DFT results

At the r²SCAN+D3(BJ)-ATM level, RhSrKH6 in F-43m, no. 216 shows a volume of 12.6 Å³/atom.
According to PBEsol, Ga3AlCu4O8 in C2/m, no. 12 has a volume of 10.7 Å³/atom.
According to r²SCAN+D3(BJ)-ATM, BiAg4Ca4Sb3 in Pm, no. 6 has a volume of 24.9 Å³/atom.
At the PBE0-1/3 level, SnMgK2S4 in I-42m, no. 121 shows a volume of 25.2 Å³/atom.